Calculated properties

elementary step *Al(N(CH₃)₂)(Me-amd) → *Al(Me-amd) + *N(CH₃)₂ over Al/Ir-terminated IrAl(110), Me-amd: N,N'-dimethylacetamidinate; rev-vdW-DF2; length of the breaking Al-N bond in the transition state: 3.00 Å; TS imaginary mode frequency with a frozen slab (absolute value): 83 cm-1; total net Bader charge of the adsorbed species in the TS geometry: 0.61 e; zero-point energy contribution to the forward activation barrier: -0.05 eV
the reaction Al(N(CH3)2)I* → AlI* + N(CH3)2* on Al-terminated θ-CuAl2(001); rev-vdW-DF2; length of the breaking Al-N bond in the transition state: 3.06 Å; TS imaginary mode frequency with a frozen slab (absolute value): 78 cm-1; total net Bader charge of the adsorbed species in the TS geometry: -1.10 e; zero-point energy contribution to the forward activation barrier: -0.07 eV